RPBE run on Ir2Sn4GeSi (P21), (100) surface (remark: on (100), next to Sn) finished: dissociative adsorption barrier of gas-phase CH4 (RPBE) = 2.31 eV, RPBE transition-state energy for CH4 dissociation = 2.31 eV, final-state energy E_FS for CH4 dissociation (adjacent fragments, RPBE) = 1.02 eV
RPBE run on Ca6ZrO8 (Fm-3m), (211)-oriented surface (remark: on (211), C next to Ca, H to O) finished: dissociative adsorption barrier of gas-phase CH4 (RPBE) = 0.40 eV, DFT-RPBE CH4 dissociation barrier relative to the adsorbed molecule = 0.53 eV, RPBE transition-state energy for CH4 dissociation = 0.40 eV, final-state energy E_FS for CH4 dissociation (adjacent fragments, RPBE) = 0.07 eV
RPBE run on Pt19Ag6Au5B4 (Pm), (001)-oriented surface (remark: on the PtAg4Au side of (001), next to Pt) finished: dissociative adsorption barrier of gas-phase CH4 (RPBE) = 1.09 eV, RPBE transition-state energy for CH4 dissociation = 1.09 eV, final-state energy E_FS for CH4 dissociation (adjacent fragments, RPBE) = 0.81 eV
RPBE run on TaNbIr (Cmmm), (001)-oriented surface (remark: on the Nb6Ir5 side of (001), next to Nb) finished: dissociative adsorption barrier of gas-phase CH4 (RPBE) = 0.43 eV, RPBE transition-state energy for CH4 dissociation = 0.43 eV